| compound | case | theory | force pulling the In back (at 88.96 fs) [eV/Å] | force pulling the In back (at 108.15 fs) [eV/Å] | force pulling the In back (at 125.82 fs) [eV/Å] | force pulling the In back (at 146.82 fs) [eV/Å] | force pulling the In back (at 170.82 fs) [eV/Å] |
|---|---|---|---|---|---|---|---|
| bare bixbyite In2O3(111) | recoil ejection of In from the surface, kick 25° from the outward normal at a random open azimuth to the In atom, which has 5 In-O bonds to the surface and lies 0.87 Å below the highest atom, 1.78 nm² cell at 0 K, one trajectory after a recoil of 17.47 eV | r2SCAN molecular dynamics | 1.98 | 1.76 | 1.38 | 0.95 | 0.35 |